Simulation summary

## YInSc₂B₂N₆ (space group Cm)
r²SCAN results
remark: doubtful
mh* (harmonic average over directions): 0.793 mₑ

## Al₅As₃Sb₂ (space group I-4m2)
r²SCAN results
mh* (harmonic average over directions): 0.256 mₑ

## Sc2S2Te (space group Immm)
r²SCAN results
mh* (harmonic average over directions): 0.292 mₑ

## Y₂AlInBr₈ (space group P-1)
rVV10 results
mh* (harmonic average over directions): 0.594 mₑ
G_Hill: 7.26 GPa
Young's modulus (Voigt–Reuss–Hill average): 18.87 GPa
isotropic Poisson ratio (VRH): 0.300

## YInGaAlAs₄ (space group Pm)
GGA-PBEsol results
mh* (harmonic average over directions): 0.752 mₑ

## RbKZn₂Sb₂ (space group P-3m1)
vdW-DF3-opt2 results
mh* (harmonic average over directions): 0.065 mₑ

## MgZnSe₂ (space group Pmn2₁)
DFT-LDA results
mh* (harmonic average over directions): 0.354 mₑ

## InGa3TeSeS2 (space group Cm)
HSE06+D3(BJ) results
mh* (harmonic average over directions): 0.294 mₑ
G_Hill: 20.08 GPa
Young's modulus (Voigt–Reuss–Hill average): 50.31 GPa
highest zone-center phonon frequency of the computed cell: 343.1 1/cm
mixing energy relative to Ga₄TeSeS₂ and In₄TeSeS₂ in the Cm structure: 19.35 meV/atom
isotropic Poisson ratio (VRH): 0.252

## BeAg₂GeS₄ (space group I-4)
TASK results
remark: doubtful
mh* (harmonic average over directions): 0.920 mₑ

## PtTeSe4 (space group C2/m)
TASK results
mh* (harmonic average over directions): 0.520 mₑ

## Mg₃Pb₂HgS₆ (space group P3m1)
r²SCAN results
remark: doubtful
mh* (harmonic average over directions): 1.010 mₑ

## RbIrSe₂ (space group R-3m)
r²SCAN results
mh* (harmonic average over directions): 0.796 mₑ